Simulation summary

Within PBEsol, Be4CuSc [#65] is found to have an average volume per atom of 10.8 Å3/atom.

The (011) surface plane of Bi3LuO6 [#13] was studied in r2SCAN (remark: perhaps lowered by a distortion), where its surface energy equals 0.54 J/m².

Within r2SCAN+rVV10, PbCa2 [#62] is found to have an elastic shear modulus of 18 GPa and a Young's modulus of 46 GPa.

TcLu6O12 [#148] was studied in r2SCAN, where its enthalpy of formation equals -3.36 eV atom⁻¹.

Within r2SCAN, tetragonal garnet CaGeO3 is found to have a Λ50 at 300 K (phonon BTE, r2SCAN) of 48.3 nm and a proportion of heat-carrying phonon scattering due to four-phonon interactions in an r2SCAN BTE calculation at 300 K of 4.3 %.

Within PBEsol, ScC [#59] is found to have an enthalpy of formation of -0.53 eV atom⁻¹.

Within r2SCAN+rVV10, AlCdSbTe [#9] is found to have an average volume per atom of 31.7 Å3/atom.

Within r2SCAN, V3Mn3Si2 [R32] is found to have an energy above the lowest-energy combination of other phases of 33 meV atom⁻¹ and a density of states at the Fermi energy of 0.65 per eV per atom.